Simulation summary

r²SCAN+rVV10 predicts that a free-standing (001) slab of tetragonal (P42/nmc) Hf0.5Zr0.5O2 with 2 cation layers (cations ordered in alternating Hf and Zr planes, 2 H2O added to each face of the 26 Å² surface cell, Miller indices for a 3.6 × 3.6 × 5.2 Å cell) (remark: not checked against measurements) has an E(parent bulk) − E(monoclinic P21/c bulk) of 94.5 meV per cation.
LDA on r²SCAN+rVV10 geometries gives a polar o-phase (Pca21) HfO2 (111) film with 5 layers of metal ions and vacuum on both sides (polarization along c, NH substituted for O on both surfaces, 4 per surface per 45 Å² cell) (remark: not checked against measurements) an E(parent bulk) − E(monoclinic P21/c bulk) of 48.6 meV per cation.
PBEsol on r²SCAN+rVV10 geometries predicts that a polar o-phase (Pca21) ZrO2 (011) film with 8 layers of metal ions and vacuum on both sides (c-axis polarization, 3 HF added to each side of the slab, in-plane cell area 38 Å²) (remark: not checked against measurements) has an E(parent bulk) − E(monoclinic P21/c bulk) of 52.3 meV per cation.